First-principles data

Formula, Symmetry, Case, Theory, Remark, Surface energy [J m⁻²], experimental value
metallic silver, -, "(311) face, d_slab = 7.3 Å", EAM (force field), -, 0.76, Ag (Fm-3m): mean surface energy = 1.1 J/m²
Cd2Hg2STe3, Cm, "(010) surface, 4.5 Å film", HISS, doubtful: it includes the strain energy of another functional's geometry, 0.16, -
ordered Ta0.5Nb0.5Mo, Cmm2, "(100) face, d_slab = 9.5 Å", DFT (r2SCAN), -, 3.24, -
TiNb5, Cmmm, "(100) face, d_slab = 9.2 Å", r2SCAN+SOC, doubtful: it includes the strain energy of another functional's geometry, 2.15, -
TiV2, I4/mmm, "(110) surface, 4.3 Å film", BEEF-vdW, doubtful: it includes the strain energy of another functional's geometry, 2.23, -
ordered In0.75Ga0.25P0.25As0.75, P3m1, "(11-20) face, d_slab = 10.5 Å", DFT (LDA), doubtful: it includes the strain energy of another functional's geometry, 0.59, -
Sc5Rh6Ga, Immm, "(001) surface, 20.0 Å film", DFT-PBEsol, -, 1.91, -
MgNi3, P63/mmc, "(0001) face, d_slab = 8.2 Å", DFT (LDA), doubtful: it includes the strain energy of another functional's geometry, 1.98, -
Cu2CdSiSe3Te, Cm, "(010) face, d_slab = 8.2 Å", rev-vdW-DF2, doubtful: it includes the strain energy of another functional's geometry, 0.53, -
elemental iron, P6/mmm, "(11-20) face, d_slab = 5.7 Å", SevenNet-l3i5 (machine-learned potential), -, 2.14, Fe (phase not stated): mean surface energy = 2.1 J/m² (generally measured just below melting point)
ordered Sc0.5In0.25Al0.25N, P4mm, "(110) face, d_slab = 8.9 Å", hybrid DFT (HSE06), -, 0.92, -
TiNb2Ru6Al3, Immm, "(001) surface, 19.4 Å film", HSE12s, doubtful: it includes the strain energy of another functional's geometry, 2.91, -
La2ZnCrO6, R-3, "(11-20) surface, 8.3 Å film", CHGNet 0.3.0 (machine-learned potential), -, 0.62, -
Pd2InSb, P21/c, "(001) surface, 6.1 Å film", DFT (r2SCAN), -, 1.06, -
Fe2Co, P-3m1, "(11-20) surface, 7.9 Å film", MACE-MPA-0 (machine-learned potential), -, 2.50, -
Gd2AgZn, P4/mmm, "(110) face, d_slab = 5.1 Å", SevenNet-l3i5 (machine-learned potential), -, 0.64, -
Cs2AgCl, Cmcm, "(001) surface, 4.9 Å film", AM05, doubtful: it includes the strain energy of another functional's geometry, 0.22, -
CuTeSe, P213, "(001) face, d_slab = 9.4 Å", hybrid DFT (HSE06), doubtful: it includes the strain energy of another functional's geometry, 0.02, -
Sc5Co2, C2/c, "(001) face, d_slab = 9.5 Å", hybrid DFT (HSE06), doubtful: it includes the strain energy of another functional's geometry, 1.38, -
Ag7Al3, Pmm2, "(110) face, d_slab = 4.7 Å", PET-MAD-S 1.6 (machine-learned potential), -, 0.81, -
Rb2ZrCl2I4, C2/m, "(001) face, d_slab = 12.8 Å", DFT (r2SCAN), -, 0.06, -
WSb2S, C2/m, "(110) face, d_slab = 6.3 Å", DFT (r2SCAN), -, 0.88, -
Sc4Rh5In, P4/mmm, "(101) surface, 12.6 Å film", vdW-DF2, doubtful: it includes the strain energy of another functional's geometry, 1.76, -
TaSn2, P6422, "(0001) face, d_slab = 7.4 Å", r2SCAN-L, doubtful: it includes the strain energy of another functional's geometry, 1.22, -